Computed values

Formula	Space group	System	Theory	Remark	Result	expt.
Mg₂CdZn₃O₆	R3	-	PBE	-	orientationally averaged effective hole mass (harmonic average) 0.671 m0; ΔH_mix relative to MgZnO₂ (P3m1) and CdZnO₂ (P3m1) -5.985 meV atom⁻¹	-
NbOSe	P63mc	-	r2SCAN	doubtful: it includes the strain energy of another functional's geometry	ΔHf -1.60 eV/atom	-
Cr2VO4	Fd-3m	-	TPSS	doubtful: it includes the strain energy of another functional's geometry	ΔHf -1.90 eV/atom	-
alpha-sodium aluminate	-	neutral missing O atom, under +1.2% of biaxial strain in the (0001) plane (on the ordered crystal's own axes), 28-atom cell, from the pure elements	PBE	-	E_form 6.53 eV	-
chalcopyrite cadmium tin arsenide (110) surface	I-42d	8.7 Å film	HSE06+D3(BJ)	-	computed smallest valence-to-conduction band gap at the same k-point 1.361 eV	bulk CdSnAs2 (chalcopyrite, I-42d): band gap = 0.26 eV (298 K)
AlIn₇Te₂Se₃S₃	P3m1	-	MACE-MPA-0+D3(BJ) (machine-learned potential)	-	elastic stiffness constant C44 9.27 GPa; max. Γ phonon freq. (computed cell) 309.9 cm^-1; ΔH_mix relative to In₈Te₂Se₃S₃ (P3m1) and Al₈Te₂Se₃S₃ (P3m1) 2.012 meV atom⁻¹; ν (Hill average) 0.277	-
TaNbS₂Se₂	P-6m2	-	LDA	doubtful	electronic density of states near the Fermi level (within about 0.4 eV) 0.675 states/eV per atom	-
monoclinic Nb₆C₅ (110) surface	C2/m	4.5 Å film	PET-OMAD-S (machine-learned potential)	-	surface formation energy 2.85 J/m^2	-
Zn2PI	R3m	-	GLLB-SC	-	orientationally averaged effective hole mass (harmonic average) 0.263 m0	-
Ta3B4	Immm	(010) surface, 8.2 Å film	r2SCAN	-	electronic density of states near the Fermi level (within about 0.2 eV) 0.433 states/eV per atom	-
AuAgHg₂	Pmm2	Pd replacing Au, under -1.5% of biaxial strain in the (001) plane (on the ordered crystal's own axes), 25% Pd	PBE	-	electronic density of states near the Fermi level (within about 0.4 eV) 0.315 states/eV per atom	-
wurtzite cadmium selenide (10-10) surface	P6₃mc	11.4 Å film	PBEsol	-	computed band-gap energy 1.08 eV	bulk CdSe (α, P63mc): band gap = 1.74 eV (298 K)